When SrCaSb4 [Pm, No. 6] is calculated with r2SCAN+rVV10 (remark: metallic, and in good metals electrons carry most of the heat), the Pugh's ratio B/G is 1.84, the longitudinal elastic wave velocity (v_l) is 3.30 km s⁻¹, the transverse sound velocity is 1.85 km s⁻¹, the Debye sound velocity v_D is 2.06 km s⁻¹, the Debye temp. is 197 K and the minimum phonon thermal conductivity is 0.40 W m-1 K-1. When La6N5S [C2/m] is calculated with DFT (r2SCAN), the volume per atom is 19.8 Å^3/atom. When RbGaUCl6 [P-31c, No. 163] is calculated with r2SCAN+U, the N_V (300 K) is 1.9e+20 cm⁻³, the energy separation to the next valence band of the same spin is 0.00 eV and the splitting between the highest spin-up and highest spin-down valence states is 0.54 eV. When Zr3Pd2Al7 [R-3m, No. 166] is calculated with DFT (r2SCAN), the optical dielectric constant (real part, 633 nm) is 4.3 and the optical dielectric constant (imaginary part, 633 nm) is 23. We ran r2SCAN+rVV10 on KLaGeS4 [P2_1, No. 4] and found that its Pugh's ratio B/G is 1.68, its longitudinal elastic wave velocity (v_l) is 3.60 km s⁻¹, its transverse sound velocity is 2.07 km s⁻¹, its Debye sound velocity v_D is 2.30 km s⁻¹, its Debye temp. is 231 K and its minimum phonon thermal conductivity is 0.49 W m-1 K-1. We ran DFT (r2SCAN) on Na4Ga3Si3O12Br sodalite and found that its mean net atomic charge of Na from Bader analysis is 0.89 e, its mean net atomic charge of Ga from Bader analysis is 2.00 e, its mean net atomic charge of Si from Bader analysis is 3.33 e, its mean net atomic charge of O from Bader analysis is -1.56 e and its mean net atomic charge of Br from Bader analysis is -0.86 e. We ran r2SCAN+rVV10 on Li2HgGa2Br6 [P-1] and found that its calculated SOC-corrected minimum direct gap is 2.95 eV. We ran r2SCAN+rVV10 on C8H2Mn2O6 [R-3, No. 148] and found that its minimum H–C interatomic distance is 1.08 Å, its minimum C–O interatomic distance is 1.26 Å, its d_NN(C–C) is 1.39 Å and its minimum Mn–O interatomic distance is 2.05 Å. When ScHf3C2Se2 [P3m1] is calculated with DFT (r2SCAN), the imaginary dielectric function ε_2 (interband only) at 3 eV is 9.8 and the imaginary dielectric function ε_2 (interband only) at 5 eV is 10. We ran DFT (r2SCAN) on BaLaNi2As2 [P-3m1, No. 164] and found that its L* is 66, its CIELAB a* is 5, its colour coordinate b* is 5 and its metric chroma C*_ab is 7. When La8Ga2Sb [C2/m, No. 12] is calculated with DFT (r2SCAN), the bare plasma frequency ω_pl is 2.20 eV, the rms electron group velocity at E_F is 2.43 ×10⁵ m/s, the interconnect figure of merit ρλ is 26.5 ×10⁻¹⁶ Ω m², the min. plasma freq. is 1.95 eV, the ħω_p (max) is 2.53 eV and the ρλ product along the best axis is 20.4 ×10⁻¹⁶ Ω m². When AcFeO3 [Imma, No. 74] is calculated with r2SCAN+U, the effective mass of electrons along the crystallographic a axis is 7.6 m0, the effective electron mass in the c direction is 8.5 m0 and the b-axis electron effective mass is 12 m0. We ran DFT (r2SCAN) on Au2ZrGe [P4/mmm, No. 123] and found that its elastic stiffness C11 is 184 GPa, its elastic stiffness C12 is 149 GPa, its elastic stiffness C13 is 101 GPa, its elastic stiffness C33 is 153 GPa, its elastic stiffness C44 is 36.5 GPa and its elastic stiffness C66 is 97.1 GPa. When TiNbGa [P6_3/mmc, No. 194] is calculated with DFT (r2SCAN), the D(E_F) is 0.40 per eV per atom. We ran DFT (r2SCAN) on YRhPtAu [Pmmm, No. 47] and found that its ρλ figure of merit along the worst transport axis is 15.6 ×10⁻¹⁶ Ω m². When La4CoN [C2/m, No. 12] is calculated with r2SCAN+rVV10, the ρλ figure of merit along the worst transport axis is 36.6 ×10⁻¹⁶ Ω m² and the current spin polarisation P is -4 %. When Sr3In2Ga3 [Cmcm] is calculated with DFT (r2SCAN), the shear modulus is 29.8 GPa, the modulus of elasticity is 71.9 GPa, the Poisson's coefficient ν is 0.21, the volumetric mass density is 5.27 g/cc, the bulk modulus of elasticity is 40.9 GPa and the universal anisotropy index (5G_V/G_R + K_V/K_R − 6) is 0.12. When SrCaCuGe2Si [Fmmm, No. 69] is calculated with DFT (r2SCAN), the imaginary dielectric function ε_2 (interband only) at 0.5 eV is 15, the imaginary dielectric function ε_2 (interband only) at 0.75 eV is 21, the imaginary dielectric function ε_2 (interband only) at 1 eV is 15, the imaginary dielectric function ε_2 (interband only) at 1.25 eV is 9.3, the imaginary dielectric function ε_2 (interband only) at 1.5 eV is 7.2 and the imaginary dielectric function ε_2 (interband only) at 2 eV is 18. We ran DFT (r2SCAN) on YbLuRh4 [F-43m, No. 216] and found that its per-atom electron population of the occupied Lu(4f) states is 14, its centre of gravity of the occupied Lu 4f states with respect to the Fermi energy is -4.78 eV, its per-atom electron population of the occupied Rh(4d) states is 8.2 and its centre of gravity of the occupied Rh 4d states with respect to the Fermi energy is -2.53 eV. When AcRuSiH [P4/nmm] is calculated with DFT (r2SCAN), the ρλ figure of merit along the worst transport axis is 38.4 ×10⁻¹⁶ Ω m². We ran r2SCAN+rVV10 on La6Sb2PSe3 [C2/m, No. 12] and found that its elastic stiffness C11 is 151 GPa, its elastic stiffness C12 is 23.1 GPa, its elastic stiffness C13 is 26.5 GPa, its elastic stiffness C22 is 117 GPa, its elastic stiffness C23 is 65.7 GPa and its elastic stiffness C33 is 111 GPa. When Cs2PbO3 [Cmcm, No. 63] is calculated with DFT (r2SCAN), the shear modulus is 12.6 GPa, the modulus of elasticity is 34.4 GPa, the Poisson's coefficient ν is 0.36, the volumetric mass density is 6.37 g/cc, the bulk modulus of elasticity is 41.7 GPa and the universal anisotropy index (5G_V/G_R + K_V/K_R − 6) is 8.7. When BaCd2SbAs [P3m1, No. 156] is calculated with r2SCAN+rVV10, the per-atom electron population of the occupied Ba(5p) states is 6.0, the centre of gravity of the occupied Ba 5p states with respect to the Fermi energy is -13.78 eV, the per-atom electron population of the occupied Cd(4d) states is 10, the centre of gravity of the occupied Cd 4d states with respect to the Fermi energy is -9.09 eV, the per-atom electron population of the occupied Sb(5s) states is 1.8 and the centre of gravity of the occupied Sb 5s states with respect to the Fermi energy is -9.24 eV. When Ti2CrSi2 [P4/mbm] is calculated with DFT (r2SCAN), the Cr quadrupolar coupling magnitude is 9.14 MHz, the highest zero-field quadrupole resonance frequency of the Cr nuclei is 4.57 MHz, the EFG tensor eigenvalue V_zz for Si is 1.75 ×10²¹ V/m² and the quadrupole asymmetry parameter for silicon is 0.03. We ran DFT (r2SCAN) on Ba2Ta5O9 [P4/mmm, No. 123] and found that its reflectance at a wavelength of 450 nm is 25 %, its reflectance at a wavelength of 550 nm is 28 %, its reflectance at a wavelength of 633 nm is 33 % and its reflectance at a wavelength of 650 nm is 34 %. We ran DFT (r2SCAN) on CaRh4B [P6/mmm, No. 191] and found that its imaginary dielectric function ε_2 (interband only) at 3 eV is 12 and its imaginary dielectric function ε_2 (interband only) at 5 eV is 5.4. When CeNi2As2 [I4/mmm, No. 139] is calculated with DFT (r2SCAN), the bare plasma frequency ω_pl is 2.82 eV, the rms electron group velocity at E_F is 3.71 ×10⁵ m/s, the interconnect figure of merit ρλ is 23.7 ×10⁻¹⁶ Ω m², the min. plasma freq. is 2.66 eV, the ħω_p (max) is 3.12 eV and the ρλ product along the best axis is 19.6 ×10⁻¹⁶ Ω m². When Tl5Br2F3 [C2/m] is calculated with r2SCAN+rVV10, the electron effective mass for density of states calculations is 1.1 m0, the conduction band effective density of states N_c at room temperature is 3e+19 cm⁻³, the energy separation to the next conduction band is 0.39 eV, the hole effective mass is 1.0 m0, the hole density-of-states effective mass is 2.2 m0 and the N_V (300 K) is 8e+19 cm⁻³. We ran DFT (r2SCAN) on Ba2Sb2O7 [Imma, No. 74] and found that its per-atom electron population of the occupied Ba(5p) states is 5.9, its Ba 5p-band center vs. VBM (occupied states) is -10.24 eV, its per-atom electron population of the occupied Sb(5s) states is 0.7, its Sb 5s-band center vs. VBM (occupied states) is -7.95 eV, its per-atom electron population of the occupied Sb(5p) states is 1.1 and its Sb 5p-band center vs. VBM (occupied states) is -4.52 eV. We ran r2SCAN+rVV10 on SrB2Se6 [Cmc2_1, No. 36] and found that its energy spacing of the two uppermost valence bands is 0.00 eV. We ran r2SCAN shifted to the HSE06 gap on K3Ti2TaO8 [P-3m1, No. 164] and found that its static refractive index n(0) is 1.87, its high-frequency dielectric constant ε_∞ is 3.50, its refractive index at 589 nm is 1.91, its static electronic birefringence is 0.115, its birefringence value (Δn) at λ = 589 nm is 0.122 and its Abbe number is 29. We ran DFT (r2SCAN) on MoMn3Pd12 [P4/mmm, No. 123] and found that its D(E_F) is 0.62 per eV per atom.